First-principles data

BaIrPtO6 [P312, no. 149], +0.5% (0001) biaxial strain | HSE | strain perpendicular to the (0001) plane -0.583 %
Mg2SnSiN4 [I-42m, no. 121], +1% strain along [001], no Poisson relaxation | r²SCAN | strong-absorption onset (α = 10 μm⁻¹) 3.819 eV | reflectance R at λ = 589 nm 16.51 % | 589 nm refractive index 2.369 | absorption index k at 589 nm 0.001 | 193 nm refractive index 2.255 | absorption index k at 193 nm 1.015
MnSn6 [Cmcm] | PBEsol+DMFT | maximum PM-phase persistent d-shell moment 3.257 μ_B | largest instantaneous d-shell magnetic moment 3.462 μ_B
Ta3Co [Cmcm] | GGA-PBEsol | lowest zone-centre optic mode frequency (negative when imaginary) 54.20 cm-1